We ran HSE06 on a (110) slab of Ti<sub>8</sub>C<sub>2</sub>N<sub>3</sub> (C2/m, #12) (10.2 Å film) and found that its density of states within about 0.2 eV of the Fermi level is 0.449 states/eV per atom. We ran PBEsol on a (100) slab of Pt<sub>3</sub>Au<sub>2</sub>Cu<sub>4</sub> (C2/m, #12) (4.0 Å film) and found that its density of states within about 0.2 eV of the Fermi level is 0.661 states/eV per atom. We ran PBEsol on Pt2AuZn6 (C2/m) and found that its density of states within about 0.2 eV of the Fermi level is 0.252 states/eV per atom, its shear modulus (Hill average) is 47.34 GPa, its Young's modulus (Hill average) is 128.4 GPa, its Poisson's ratio (Hill average) is 0.356, its longitudinal speed of sound in a polycrystal is 4.083 km/s and its transverse speed of sound in a polycrystal is 1.929 km/s. When the (110) surface of Fe3Co2 (P4/mmm) (4.0 Å film) is calculated with r2SCAN, the density of states within about 0.2 eV of the Fermi level is 0.761 states/eV per atom and the largest spin moment on one atom is 3.075 μB. When a (110) slab of ScAg<sub>2</sub>Zn (P4mm, #99) (7.0 Å film) is calculated with HSE06, the density of states within about 0.2 eV of the Fermi level is 0.516 states/eV per atom. When Mn<sub>2</sub>SSe<sub>2</sub> (R-3m, #166) is calculated with LDA, the density of states within about 0.2 eV of the Fermi level is 0.747 states/eV per atom, the spin polarisation near the Fermi level is 0.96 %, the shear modulus (Hill average) is 29.00 GPa, the Young's modulus (Hill average) is 74.21 GPa, the elastic constant C11 is 121.7 GPa and the elastic constant C12 is 46.81 GPa. We ran optB88-vdW on the (100) surface of Pt2AgGa2 (P4/mbm) (11.1 Å film) and found that its density of states within about 0.2 eV of the Fermi level is 0.298 states/eV per atom. We ran PBEsol on a (100) slab of orthorhombic ruthenium diboride (14.3 Å film) and found that its density of states within about 0.2 eV of the Fermi level is 0.257 states/eV per atom. When a (101) slab of Ti<sub>3</sub>Nb<sub>2</sub>Ru<sub>5</sub> (P4/mmm, #123) (6.0 Å film) is calculated with PBEsol, the density of states within about 0.2 eV of the Fermi level is 0.992 states/eV per atom. We ran HSE06 on a (100) slab of TiIrAl<sub>2</sub> (I-4m2, #119) (7.8 Å film) and found that its density of states within about 0.2 eV of the Fermi level is 0.312 states/eV per atom. We ran PBEsol on a (101) slab of Ba<sub>4</sub>SrZn<sub>5</sub> (P4/mmm, #123) (11.6 Å film) (remark: doubtful) and found that its density of states within about 0.2 eV of the Fermi level is 0.851 states/eV per atom. When a (010) film of CaNiAl (about 8 Å thick (on the ordered crystal's own axes)) is calculated with HSEsol, the density of states within about 0.2 eV of the Fermi level is 0.317 states/eV per atom. When ZrNb<sub>3</sub>Al<sub>2</sub>C<sub>2</sub> (P3m1, #156) is calculated with PBEsol, the density of states within about 0.2 eV of the Fermi level is 0.389 states/eV per atom, the shear modulus (Hill average) is 113.7 GPa, the Young's modulus (Hill average) is 278.5 GPa, the elastic constant C11 is 312.5 GPa, the elastic constant C12 is 89.90 GPa and the elastic constant C13 is 107.0 GPa. We ran HISS on a (100) slab of Ti<sub>5</sub>PtZn<sub>2</sub> (I4/mmm, #139) (9.5 Å film) and found that its density of states within about 0.2 eV of the Fermi level is 0.810 states/eV per atom. We ran r2SCAN on a (010) slab of Sr<sub>3</sub>RuC<sub>4</sub> (C2/m, #12) (7.5 Å film) and found that its density of states within about 0.2 eV of the Fermi level is 0.476 states/eV per atom. We ran PBEsol on a (010) slab of Ca<sub>2</sub>AlSi (Amm2, #38) (6.6 Å film) and found that its density of states within about 0.2 eV of the Fermi level is 0.687 states/eV per atom. When a (100) slab of ZrCoPt<sub>2</sub> (I4/mmm, #139) (3.9 Å film) is calculated with r2SCAN, the density of states within about 0.2 eV of the Fermi level is 0.882 states/eV per atom and the largest spin moment on one atom is 2.013 μB. We ran HSE06 on the (110) surface of NbW5Mo4 (P4/mmm) (6.7 Å film) and found that its density of states within about 0.2 eV of the Fermi level is 0.733 states/eV per atom. We ran PBEsol on the (10-11) surface of Co2Cu2Al (R-3m) (4.4 Å film) and found that its density of states within about 0.2 eV of the Fermi level is 1.002 states/eV per atom, its spin polarisation near the Fermi level is -48.77 % and its largest spin moment on one atom is 1.524 μB. We ran MS0 on Ca2Rh (Fm-3m) and found that its density of states within about 0.2 eV of the Fermi level is 0.776 states/eV per atom and its mean Fermi velocity is 4.040 10⁵ m/s. We ran HISS on a (11-20) slab of Mn<sub>4</sub>AlC<sub>2</sub>As (P-6m2, #187) (7.3 Å film) and found that its density of states within about 0.2 eV of the Fermi level is 0.254 states/eV per atom, its spin polarisation near the Fermi level is -0.23 % and its largest spin moment on one atom is 3.363 μB. We ran HSE06 on a (110) slab of Hf<sub>2</sub>FeIn (P4/mmm, #123) (4.3 Å film) and found that its density of states within about 0.2 eV of the Fermi level is 0.659 states/eV per atom. We ran PBEsol on the (100) surface of La2Sb (Pnma) (10.3 Å film) and found that its density of states within about 0.2 eV of the Fermi level is 1.380 states/eV per atom. We ran PBEsol on the (110) surface of Sc4ZrNi5 (P4/mmm) (4.4 Å film) and found that its density of states within about 0.2 eV of the Fermi level is 0.870 states/eV per atom.